Calculated properties

Compound & Space group & Theory & Result \\
\hline
Sc6Sb5Te & C2/m & r2SCAN+rVV10 & imaginary part of the interband dielectric function at 0.5 eV 3.0; imaginary part of the interband dielectric function at 0.75 eV 7.5; imaginary part of the interband dielectric function at 1 eV 11; imaginary part of the interband dielectric function at 1.25 eV 11; imaginary part of the interband dielectric function at 1.5 eV 12; imaginary part of the interband dielectric function at 2 eV 14 \\
Ba2Mg6Sn3 & P-62m & r²SCAN & per-atom electron population of the occupied Ba(5p) states 6.0; centre of gravity of the occupied Ba 5p states with respect to the Fermi energy -13.93 eV; per-atom electron population of the occupied Sn(5s) states 1.7; centre of gravity of the occupied Sn 5s states with respect to the Fermi energy -7.27 eV; per-atom electron population of the occupied Sn(5p) states 4.3; centre of gravity of the occupied Sn 5p states with respect to the Fermi energy -1.85 eV \\